DFT results

Calculations on NaLaSn2O6 (space group I-42m) with PBEsol yield a formation energy from the elements of -2.20 eV atom⁻¹.